Within DFT-HSE06, Hf_Al in cubic ordered In0.25Al0.75P [P-43m] (alloy with ordered site occupancies) (remark: this method missed its lab check on levels) is found to have a zero-phonon energy for hole capture at a centre of charge 0 of 1.94 eV, a Franck–Condon shift for hole capture at charge 0 of 0.13 eV, an emission maximum assuming radiative hole capture by a center of charge 0 of 1.80 eV and an emission linewidth at 300 K for hole capture by the 0 charge state of 0.20 eV.
Within r²SCAN ΔSCF, an added F atom (bonded to 1 Al at 1.90 Å and 4 Ti at 2.13 to 2.17 Å; 4.1 Å into the electrode from the electrode's outer plane) at interstitial F (4.1 Å into the electrode from the electrode's outer plane) in a stack of monoclinic HfO2(001) between Ti3AlC(001) electrodes (remark: atoms' shifts narrowly missed their lab check; one small model of the interface; the stack's own moments are left out) is found to have a F 1s core-electron binding energy (CEBE) from the Fermi level, with one-line calibration to experiment of 687.51 eV.
Within DFT-HSE06, the N_O-H_i complex in theta-Al2O3 [C2/m] (ground-state configuration in each charge state) (remark: the pair may not be bound; its two charges lie on unlike sites or axes; not checked against measurements) is found to have a (0/2-) charge transition level above the VBM of 5.80 eV, a pressure dependence of the (0/-2) level above EV, d(ET − EV)/dP of 19 meV/GPa and a pressure dependence of the (0/-2) level depth below EC, d(EC − ET)/dP of 26 meV/GPa.
La_Hf in ordered Hf0.5Zr0.5O2 [Pc] (net magnetization 3 μB (q = +2), 2 μB (q = +1)) was studied in DFT-HSE06 (remark: the same atoms are lower as another defect; the spin is unsure; from an extrapolated curve; such values missed their lab check), where its E_rel (q = +2, from the q = +1 geometry) equals 0.99 eV and its Huang–Rhys factor on the q = +2 potential energy surface, starting from the q = +1 structure equals 29.
Within PBE0-D3(BJ)//ωB97X-D3(BJ), an intermediate in the gas-phase exchange of ligands between GaH(C2H5)2 and BH3 to give GaH2(C2H5) and BH2CH2CH3 (singlet, with both the reactant and the product bonds) (remark: not checked against measurements) is found to have a 298 K enthalpy referenced to the isolated reactants of -130.7 kJ mol⁻¹.
Within optB86b-vdW on r²SCAN geometries, Zr_Ta in hexagonal B2Ta [P6/mmm] (remark: not checked against measurements) is found to have a Zr impurity formation energy, referenced to bulk Zr and bulk Ta of -1.27 eV.
Ni3Si [Pm-3m] (L12 structure, in tension along [100], other stresses relaxed) was studied in DFT-r2SCAN (remark: run without spin, though a magnetic state lies lower at the highest stress; past the first instability in r2SCAN), where its [010] lateral strain at a longitudinal tensile strain of 5% equals -1.5 %, its [010] lateral strain at a longitudinal tensile strain of 7.5% equals -2.0 %, its [010] lateral strain at a longitudinal tensile strain of 10% equals -2.5 %, its [010] lateral strain at a longitudinal tensile strain of 12.5% equals -2.9 %, its [010] lateral strain at a longitudinal tensile strain of 15% equals -3.3 % and its [010] lateral strain at a longitudinal tensile strain of 17.5% equals -3.7 %.
the gas-phase silylation reaction NbCl5 + Si2Cl6 → Nb(SiCl3)Cl4 + SiCl4 was studied in PW6B95-D3(BJ)//ωB97X-D3(BJ) (remark: not checked against measurements), where its ΔrH(298 K) equals 1.6 kJ mol⁻¹.
Within PBEsol on HSE06 geometries, the Cl_C-Ti_Si complex in 4H-CSi (4H polytype, charge +2, spin 1/2, on the quasi-cubic site of C and the quasi-cubic site of Si, about Cs symmetry, nucleus: Ti with 4 C at 1.96 to 2.34 Å, 1 Cl at 2.42 Å and 1 Si at 2.62 Å, part of the defect and with the most spin) is found to have a Voronoi spin population of the atom of 0.550 electrons.
Within r²SCAN ΔSCF on r²SCAN+rVV10 geometries, a Cl atom (bonded to Si; accepting 2 H bonds from O; Cl-Si 2.25 Å) of intact adsorbed SiH2Cl2 on hydroxylated MgO(111) substrate with 13.1 × 10¹⁴ bridging OH groups/cm² (adsorption density 1.09 nm⁻²) (remark: its lab check passed, but had no case like this; at best metastable, as a reacted form is lower; a bond of the surface opens) is found to have a binding energy Eb of the chlorine 2p3/2 level with respect to the vacuum level of the surface without adsorbates (calibrated to one measured line) of 201.56 eV.
Within PBE0-D3(BJ)/SMD//B3LYP-D4 with 12 explicit outer waters, the reaction [Ga(C2O4)2(H2O)2]⁻(aq) + C2O4²⁻(aq) ⇌ [Ga(C2O4)3]³⁻(aq) + 2 H2O (ligand, in any protonation state: oxalate) (remark: the same calculation in ωB97M-V/SMD missed its lab check; the method's mean absolute error on like measurements is 3.3 log units) is found to have a log stability constant (log₁₀ K) at 25 °C of 3.7.
C_La in rhombohedral AlLaO3 was studied in DD-RSH-CAM, where its distance between C and its nearest neighbor O in the -3 charge state equals 1.60 angstrom and its off-centre displacement of the C atom at charge -3 equals 1.30 angstrom.
Within B2GP-PLYP-D3(BJ)//ωB97X-D3(BJ), the gas-phase dissociative ionization e⁻ + Hf(NMe2)3(OAc) → Hf(NMe2)3 + OAc⁺ (rearranged) + 2 e⁻ (remark: not checked against measurements) is found to have a thermodynamic threshold energy at 0 K of 13.57 eV.
Within HSE06-D3(BJ)//r²SCAN+rVV10, the reaction O-H* + O-Ti(OiPr)3* → (O)2Ti(OiPr)2* + iPrOH (later ligand exchange; following O-H* + Ti(OiPr)4 → O-Ti(OiPr)3* + iPrOH; the grafted Ti is bonded to two O and one OH of the surface) on hydroxylated monoclinic HfO2(001), with 7.6 bridging OH per nm² (1.06 nm² cell) is found to have a calculated initial band gap Eg of the thin slab with its surface states of 5.36 eV, a pre-reaction HOMO level of the slab relative to E_vac of -6.94 eV, a slab LUMO energy relative to vacuum before the reaction step of -1.58 eV, a calculated final-state band gap Eg of the thin slab (with surface states, without any gas-phase product) of 4.95 eV, an E_HOMO − E_vac of the slab after the reaction step with any gaseous product removed of -6.88 eV and a post-reaction slab LUMO (vs. vacuum, any volatile product removed) of -1.93 eV.
Within HSE06-D3(BJ)//r²SCAN+rVV10 with a ωB97M-V cluster correction, the etch step (*N)2SiF2 + HCl(g) + NH3(g) → (*N)SiClF2 + *NH + NH3(g) (HCl breaking the Si-N back bond, with NH3 as the proton's relay; once the site has reacted with 1 HF; the site also has a dative bond to *NH2) on β-Si3N4(0001) with a mixed termination of 6.0 NH2 nm⁻² and 6.0 NH nm⁻² (1.50 nm² surface cell) (remark: not checked against measurements; a better way to the gas may need less; other bonds change too) is found to have a desorption energy E_des of the volatile product of -0.01 eV.
Within r²SCAN+rVV10//rev-vdW-DF2, the reaction SiH2Cl2* → SiH2Cl* + Cl* on Si-terminated TaSi2(10-12) precovered with 7.9 CH3 per nm² (1.53 nm² cell) (remark: the same calculation in rev-vdW-DF2 missed its lab check on clean surfaces' barriers; the layer has a lower arrangement that the search missed; the surface itself rearranges; the layer rearranges into a higher form than its reference, and a lower one may exist; the barrier may be far too high, as the top wasn't joined to the reactant; no saddle, as the path falls straight to the products; further bonds break past the saddle) is found to have an apparent activation energy along the proposed path, relative to the reactant in the gas phase of 1.77 eV.